compound  symmetry  case  method  remark  result  lab value
Bi2Sb2S3Te2Se  Cm, No. 8  two-dimensional (2D) nanosheet, 2-layer stack  PBE+D3(BJ)  -  average nearest-neighbor distance ⟨dNN⟩ 2.697 angstrom; thickness d from the bottommost to the topmost atom 16.15 angstrom; average interlayer spacing 9.198 angstrom  -
SnGeSe2  Pmc21, No. 26  two-dimensional (2D) nanosheet, 3-layer stack  SCAN  doubtful  E_vac − E_VBM 4.97 eV  -
Al4As3Sb  Cm, No. 8  +1.2% biaxial strain in the (10-10) plane, indexed on the ordered cell  HSE06@PBE  -  calculated maximum gap around the Fermi energy 1.108 eV; calculated electronic gap between occupied and empty levels 1.108 eV  -
BN  -  two-dimensional (2D) nanosheet  HSE06@PBE  -  calculated E_gap 5.64 eV  -
Cu  -  (111) facet, 10.3 Å thick film  PW91  doubtful: it includes the strain energy of another functional's geometry  E_surf 1.29 J/m2  Cu (Fm-3m): mean surface energy = 1.7 J/m² (approximate, solid-vapour)
Mg2PdZn  P4/mmm  (110) surface, 6.8 Å film  DFT-PBEsol  -  density of states within about 0.2 eV of the Fermi energy 0.338 states/eV per atom  -
YCI  -  Cl substituting for C in a sheet, 12.5% Cl  DFT-PBE  -  electron work function 4.49 eV  -
NiAl  -  (11-20)-oriented film, t_film ≈ 8 Å, surface ∥ parent {110}_cubic  DFT-PBEsol  -  electron work function 4.14 eV  -
MoReS4  C2/m, No. 12  two-dimensional (2D) nanosheet, 3-layer stack  PBE+D3(BJ)  -  electron work function 4.44 eV  -
In2O3  C2/c  (001) surface, 5.3 Å film  DFT (r2SCAN)  -  electron affinity χ 5.01 eV  In2O3 (Ia-3): electron affinity = 4.5 eV
In5P2Sb3  Imm2  -  PET-MAD-S 1.6 (machine-learned potential)  -  formation energy per atom -0.26 eV per atom  -
WMo3S4Te4  P3m1, No. 156  Br_Te (site 1 of 4), on 1 of 12 sublattice sites  optB88-vdW  -  calculated electronic gap between occupied and empty levels 0.000 eV  -
GeBi2S2Te2  R3m, No. 160  two-dimensional (2D) nanosheet, 1 ML  rev-vdW-DF2  doubtful  electron affinity χ 5.06 eV  -
NbW2C2N  P3m1  -  DFT-PBEsol  -  density of states within about 0.4 eV of the Fermi energy 0.189 states/eV per atom  -
Ga4P2AsSb  Cm, No. 8  (010) facet, 8.0 Å thick film  DFT-PBEsol  -  E_surf 0.67 J/m2  -
In4GaP3As2  P1, No. 1  -  AM05  doubtful: the gap is so narrow that the bands may be crossed or inverted  calculated E_gap 0.03 eV  -
AgCuSn  -  (001)-oriented film, ≈13 Å thick, Sn → Pd substitution at the outermost Sn sites  DFT-PBE  doubtful  density of states within about 0.2 eV of the Fermi energy 0.275 states/eV per atom  -
PtCuAl3  P3m1, No. 156  V_Cu^0, cell size N_atoms = 30  DFT-PBE  -  density of states within about 0.4 eV of the Fermi energy 0.233 states/eV per atom  -
Li3SbS3  R-3  neutral H interstitial, 28-atom cell  DFT-PBEsol  -  net spin magnetic moment per cell 1.003 μB; max. atomic spin moment ms 0.279 μB  -
hcp Zn  P63/mmc  (0001) surface, 9.9 Å film  DFT-PBEsol  doubtful  density of states within about 0.2 eV of the Fermi energy 0.178 states/eV per atom  -
In9Al2GaN12  P31m, No. 157  -  B3LYP  -  calculated E_gap 1.67 eV  -
Ge4TeS3  Pm-3m, No. 221  -  DFT-PBE  -  formation energy per atom -0.08 eV per atom  -
orthorhombic Ba2SiO4  Pnma, No. 62  La_Ba (20-fold site), on 1 of 8 sublattice sites  DFT-PBEsol  doubtful  max. atomic spin moment ms 0.183 μB  -
In2GaSb3  P3m1, No. 156  (11-20) facet, 4.5 Å thick film  DFT-PBEsol  -  E_surf 0.39 J/m2  -
CaAg  Cmcm, No. 63  (100) facet, 8.2 Å thick film  DFT-PBE  -  average nearest-neighbor distance ⟨dNN⟩ 2.987 angstrom; vertical distance between the film's topmost and bottommost nuclei 5.951 angstrom; smallest interatomic separation 2.845 angstrom  -
MoPt2-type VPt2  Immm, No. 71  (010) facet, 7.6 Å thick film  DFT-PBE  -  density of states within about 0.2 eV of the Fermi energy 1.113 states/eV per atom  -
Cd5S3Se2  R3m, No. 160  (11-20) facet, 8.4 Å thick film  DFT-PBEsol  -  calculated E_gap 1.51 eV  -
W4SeTe7  Pm  neutral Se-on-Te antisite (site 4 of 7), 24-atom cell  rev-vdW-DF2  -  mean radial shift ⟨Δr⟩ of the defect's first neighbours (negative if inward) -0.044 angstrom; largest host-atom relaxation distance 0.060 angstrom  -
NbMo2WS3Se5  Pm, No. 6  -  DFT (LDA)  doubtful  density of states within about 0.4 eV of the Fermi energy 0.263 states/eV per atom  -
BiSbSe3  R3m, No. 160  Cd_Bi, 25% Cd doping, -0.5% biaxial strain in the (0001) plane  PBE+D3(BJ)  -  calculated maximum gap around the Fermi energy 0.357 eV; calculated electronic gap between occupied and empty levels 0.000 eV  -
Li2O  Fm-3m, No. 225  V_Li^0, Li-rich limit, 48-atom supercell  r2SCAN+rVV10  doubtful: it includes the strain energy of another functional's geometry  E_form 4.07 eV  -
HfZrNbN3  Imm2, No. 44  -  DFT-PBEsol  -  atomic volume 11.2 A^3/atom  -